Relaxed structures from a DFT study of Al on Si's site next to F on O's site in HfSiO4 (I41/amd)

They can include metastable forms and reference structures, such as a clean host or a free molecule. Learned potentials proposed many of the starting structures, and made any amorphous part.

A periodic cell (AlFHf30O119Si29, charge +1, net moment 1 μB), relaxed in HSEsol:
180
Lattice="9.8199 3.2733 8.8908 3.2733 -9.8199 -8.8908 -3.2733 9.8199 -8.8908" pbc="T T T"
O -0.002 1.205 -15.896
Si 0.001 0.003 -14.815
O 1.215 -3.268 -14.403
O 1.207 0.01 -13.741
Hf 3.274 0.004 -13.336
Si -0.015 3.28 -13.339
O 3.274 -2.062 -12.928
O 3.301 2.069 -12.928
O -0.008 2.076 -12.263
O -0.008 4.485 -12.264
Si 3.271 -3.266 -11.853
Hf 0.002 0.019 -11.853
Si 3.282 3.276 -11.855
O 2.068 0.013 -11.443
O 4.485 -0.014 -11.438
O -2.068 6.559 -11.445
O 2.063 -3.266 -10.779
O 4.477 -3.272 -10.781
O 2.077 3.268 -10.78
O 4.507 3.31 -10.792
Si 3.262 -6.548 -10.375
Si 3.276 0.001 -10.371
Hf -0.001 3.28 -10.378
Hf 6.546 3.189 -10.269
O 6.559 -1.237 -9.951
O 0 1.219 -9.964
O 0.001 5.341 -9.965
O 6.557 1.169 -9.877
O 3.265 -7.757 -9.305
O 3.261 -5.34 -9.305
O 3.273 -1.204 -9.295
O 3.3 1.211 -9.3
O 3.27 5.339 -9.299
Hf 3.276 -3.274 -8.89
Hf 3.263 3.277 -8.887
Si 0.002 6.546 -8.89
Si 6.563 -0.062 -8.849
O 1.204 -3.264 -8.478
O 5.343 -3.273 -8.484
O 1.206 3.274 -8.48
O 5.339 3.252 -8.456
O 7.753 3.254 -8.454
O 5.309 -6.55 -7.834
O 1.22 0.012 -7.827
O 5.352 -0.048 -7.79
O 7.77 -0.049 -7.785
O -1.204 6.545 -7.815
O 1.209 6.546 -7.818
Hf 3.253 -6.546 -7.411
Si 6.548 -3.282 -7.41
Hf 3.303 -0.005 -7.417
Si -0.005 3.278 -7.412
Si 6.545 3.258 -7.377
Hf 3.271 6.547 -7.409
O 3.263 -4.48 -7.003
O 3.272 -2.066 -6.999
O 3.27 2.06 -7.002
O 9.827 2.065 -6.994
O 3.27 4.477 -7.003
O 6.53 -4.487 -6.34
O 6.559 -2.082 -6.326
O 6.55 2.048 -6.318
O -0.012 2.065 -6.34
O -0.008 4.479 -6.332
O 6.541 4.473 -6.324
O 0.007 8.614 -6.338
Hf 6.517 -6.55 -5.965
Hf 0.102 0.005 -5.959
Si 3.268 -3.274 -5.928
Hf 6.561 -0.018 -5.905
Si 3.272 3.269 -5.932
Hf 6.538 6.544 -5.933
Hf 0.006 6.552 -5.928
O 4.462 -6.545 -5.52
O 2.097 -0.006 -5.521
O 4.5 -0.007 -5.513
O 8.624 0.008 -5.504
O 2.066 6.548 -5.523
O 4.477 6.554 -5.528
O 8.597 6.55 -5.521
O 2.059 -3.265 -4.855
O 4.474 -3.276 -4.854
O 2.06 3.263 -4.863
O 4.477 3.266 -4.859
O 8.612 3.278 -4.853
O 8.62 -3.287 -4.837
O 2.07 9.854 -4.847
Si 3.273 6.546 -4.45
Hf 6.536 -3.283 -4.449
Si 3.302 -0.007 -4.44
Si 9.831 0.038 -4.442
Hf 0 3.286 -4.446
Hf 6.545 3.269 -4.438
O -0.032 1.203 -4.058
O 6.564 -5.341 -4.04
O 6.559 -1.215 -4.027
O 6.552 1.202 -4.023
O -0.007 5.344 -4.034
O 6.538 5.339 -4.037
O 6.541 7.754 -4.038
F 9.808 -5.28 -3.42
O 3.278 -1.212 -3.371
O 9.825 -1.169 -3.36
O 3.276 1.201 -3.378
O 9.827 1.23 -3.362
O 3.273 5.334 -3.387
O 3.271 7.748 -3.375
Hf 3.273 -3.275 -2.962
Si 6.55 -0.006 -2.955
Hf 3.261 3.269 -2.98
Si 6.542 6.546 -2.966
Hf 9.813 -3.156 -2.946
Hf 3.275 9.807 -2.926
O 5.342 -3.278 -2.557
O 7.759 -3.272 -2.55
O 11.868 -3.273 -2.553
O 1.186 3.265 -2.571
O 5.326 3.27 -2.56
O 7.75 3.278 -2.556
O 5.342 9.814 -2.542
O 1.185 -0.009 -1.904
O 5.339 -0.01 -1.886
O 7.757 -0.004 -1.882
O 5.339 6.548 -1.888
O 7.75 6.55 -1.891
Si 6.546 -3.275 -1.481
Hf 3.267 -0.005 -1.489
Hf 9.823 0.033 -1.461
Si 6.536 3.273 -1.496
Hf 3.27 6.529 -1.491
Si 6.55 9.823 -1.474
O 9.815 -4.493 -1.116
O 3.275 -2.066 -1.071
O 9.814 -2.062 -1.067
O 3.225 2.056 -1.102
O 9.819 2.081 -1.068
O 3.228 4.473 -1.103
O 6.546 -2.067 -0.407
O 6.535 2.063 -0.422
O 6.532 4.482 -0.421
O 6.558 8.614 -0.402
O 6.535 11.031 -0.401
Si 9.811 -3.301 -0.017
Hf 0.008 0.003 0.006
Hf 6.548 -0.008 -0.004
Si 3.222 3.265 -0.037
Si 9.812 3.289 0.002
Hf 6.551 6.555 -0.009
O 2.067 -0.011 0.399
O 4.485 0.019 0.411
O 8.611 0.009 0.412
O 4.49 6.517 0.417
O 8.611 6.551 0.404
O 4.447 3.268 0.995
O 8.607 -3.292 1.059
O 11.014 -3.295 1.061
O 8.613 3.283 1.078
Hf 6.483 3.273 1.413
Si 3.272 -0.002 1.478
Si 9.817 0.003 1.486
Hf 6.557 9.819 1.492
O 6.543 -1.19 1.891
O 6.591 1.239 1.923
O 6.599 5.306 1.927
O 6.545 7.737 1.895
O 3.253 1.205 2.547
O 9.812 -1.204 2.556
O 9.814 1.217 2.554
Si 6.552 0.005 2.975
Si 6.549 6.539 2.973
O 5.274 3.283 3.225
O 7.786 3.264 3.353
O 7.753 0.019 4.054
O 7.744 6.544 4.062
Hf 9.818 -0.008 4.454
Al 6.395 3.158 4.453
O 9.782 2.078 4.837
O 6.537 2.041 5.686
Si 9.79 3.278 5.924
O 8.58 3.308 6.996

A periodic cell (AlFHf30O119Si29), relaxed in HSEsol:
180
Lattice="9.8199 3.2733 8.8908 3.2733 -9.8199 -8.8908 -3.2733 9.8199 -8.8908" pbc="T T T"
O -0.001 1.206 -15.895
Si 0.001 0.003 -14.818
O 1.211 -3.263 -14.405
O 1.208 0.005 -13.745
Hf 3.278 0.006 -13.335
Si 0 3.282 -13.345
O 3.276 -2.064 -12.927
O 3.291 2.065 -12.923
O -0.002 2.076 -12.271
O 0.002 4.485 -12.266
Si 3.272 -3.272 -11.855
Hf 0.005 0.017 -11.86
Si 3.287 3.276 -11.856
O 2.071 0.007 -11.447
O 4.484 -0.011 -11.435
O -2.067 6.549 -11.44
O 2.063 -3.272 -10.783
O 4.478 -3.275 -10.782
O 2.079 3.271 -10.782
O 4.501 3.308 -10.782
Si 3.268 -6.546 -10.375
Si 3.274 0 -10.368
Hf 0.003 3.281 -10.382
Hf 6.545 3.192 -10.291
O 6.546 -1.23 -9.952
O 0.021 1.219 -9.982
O 0.004 5.342 -9.965
O 6.547 1.174 -9.876
O 3.271 -7.754 -9.304
O 3.266 -5.338 -9.304
O 3.267 -1.207 -9.296
O 3.289 1.211 -9.299
O 3.271 5.34 -9.3
Hf 3.275 -3.272 -8.891
Si 0.014 0.014 -8.908
Hf 3.267 3.276 -8.889
Si 0.001 6.547 -8.89
Si 6.546 -0.057 -8.847
O 1.206 -3.274 -8.485
O 5.338 -3.275 -8.482
O 1.209 3.281 -8.485
O 5.339 3.256 -8.458
O 7.753 3.255 -8.457
O 5.327 -6.548 -7.835
O 1.215 0.01 -7.831
O 5.336 -0.045 -7.786
O 7.757 -0.044 -7.786
O -1.206 6.549 -7.817
O 1.209 6.545 -7.818
Hf 3.273 -6.545 -7.41
Si 6.546 -3.277 -7.41
Hf 3.268 -0.004 -7.399
Si -0.001 3.28 -7.414
Si 6.546 3.259 -7.381
Hf 3.275 6.546 -7.41
O 3.266 -4.48 -7.002
O 3.268 -2.069 -6.998
O 3.272 2.064 -6.999
O 9.823 2.066 -6.996
O 3.274 4.478 -7.002
O 6.538 -4.481 -6.338
O 6.553 -2.078 -6.325
O 0.005 2.076 -6.34
O 6.546 2.051 -6.319
O -0.006 4.485 -6.337
O 6.545 4.473 -6.324
O 0.006 8.61 -6.336
Hf 6.562 -6.551 -5.958
Si 3.268 -3.276 -5.926
Hf 6.544 -0.014 -5.905
Si 3.275 3.271 -5.928
Hf 0.005 6.549 -5.926
Hf 6.546 6.544 -5.931
O 4.476 -6.543 -5.525
O 2.064 -0.004 -5.52
O 4.48 -0.005 -5.505
O 8.615 0.009 -5.505
O 2.068 6.543 -5.52
O 4.482 6.545 -5.525
O 8.608 6.553 -5.523
O 2.063 -3.277 -4.851
O 4.476 -3.273 -4.853
O 2.066 3.275 -4.857
O 4.481 3.268 -4.855
O 8.613 3.278 -4.856
O 8.621 -3.28 -4.834
O 2.07 9.843 -4.845
Hf 0.002 3.271 -4.451
Hf 6.539 -3.284 -4.448
Si 3.264 -0.004 -4.445
Si 9.825 0.032 -4.446
Hf 6.547 3.271 -4.432
Si 3.276 6.548 -4.449
O 6.56 -5.337 -4.035
O 6.553 -1.214 -4.028
O -0.017 1.212 -4.037
O 6.547 1.203 -4.024
O -0.007 5.339 -4.036
O 6.546 5.341 -4.036
O 6.543 7.756 -4.04
F 9.818 -5.291 -3.404
O 3.265 -1.209 -3.368
O 9.824 -1.175 -3.364
O 3.264 1.204 -3.374
O 9.823 1.226 -3.368
O 3.277 5.336 -3.382
O 3.275 7.752 -3.375
Hf 3.271 -3.272 -2.962
Hf 9.818 -3.17 -2.952
Si 6.547 -0.005 -2.954
Hf 3.268 3.27 -2.971
Si 6.547 6.55 -2.965
Hf 3.274 9.825 -2.931
O 5.343 -3.273 -2.556
O 11.874 -3.27 -2.552
O 1.195 3.273 -2.564
O 5.337 3.272 -2.554
O 7.755 3.277 -2.554
O 7.761 -3.271 -2.549
O 5.339 9.809 -2.542
O 1.19 -0.006 -1.89
O 5.337 -0.007 -1.888
O 7.758 -0.005 -1.887
O 5.341 6.549 -1.891
O 7.756 6.554 -1.895
Si 6.547 -3.272 -1.48
Hf 3.266 -0.002 -1.487
Hf 9.821 0.027 -1.466
Si 6.546 3.274 -1.48
Hf 3.274 6.536 -1.49
Si 6.548 9.819 -1.475
O 9.819 -4.494 -1.115
O 3.273 -2.067 -1.072
O 9.819 -2.066 -1.071
O 3.248 2.061 -1.091
O 9.839 2.077 -1.085
O 3.25 4.476 -1.094
O 6.549 -2.066 -0.406
O 6.547 2.06 -0.419
O 6.546 4.488 -0.419
O 6.553 8.615 -0.399
O 6.532 11.03 -0.405
Si 9.819 -3.302 -0.016
Hf 0.004 0.004 0.002
Hf 6.543 0.004 0.005
Si 3.255 3.269 -0.022
Hf 6.547 6.545 0
O 2.063 -0.008 0.405
O 4.475 -0.002 0.405
O 8.616 0.006 0.407
O 4.479 6.543 0.407
O 8.616 6.552 0.402
O 4.472 3.272 1.021
O 8.617 3.282 1.024
O 8.614 -3.296 1.059
O 11.024 -3.295 1.06
Si 3.27 -0.005 1.48
Si 9.821 -0.003 1.483
Hf 6.544 3.277 1.483
Hf 6.55 9.82 1.488
O 6.549 -1.213 1.901
O 6.545 1.195 1.881
O 6.546 5.354 1.881
O 6.55 7.761 1.906
O 9.813 -1.213 2.55
O 3.258 1.2 2.55
O 9.833 1.201 2.554
Hf 9.799 3.274 2.935
Si 6.547 0.001 2.968
Si 6.545 6.545 2.966
O 5.288 3.27 3.273
O 7.8 3.269 3.274
O 7.751 0.023 4.046
O 7.743 6.541 4.056
Hf 9.816 0.005 4.449
Al 6.544 3.153 4.399
O 9.8 2.065 4.861
O 6.545 2.051 5.684
Si 9.802 3.277 5.925
O 8.589 3.309 7
